Crystal, Symmetry, Functional, E_f [eV atom⁻¹]
tetragonal PbZrF8, "P422, #89", r2SCAN meta-GGA, -3.0